DFT results

Co at the Σ7 symmetric tilt GB with (321) boundary plane and [-111] rotation axis in fcc Ir (Ir substitutional site, 3.5 Å off the boundary plane, 1 solute/0.83 nm²) was studied in r2SCAN meta-GGA (remark: this method missed its lab check), where its ΔE_seg (bulk Ir substitutional reference, negative = exothermic segregation) equals -0.06 eV.